an isolated Cu adatom on Cu(100) with in-surface Si at a concentration of 1/4 ML was studied in r2SCAN+rVV10 (remark: the added element's arrangement is assumed), where its energy change on exchange with a surface atom equals -0.056 eV.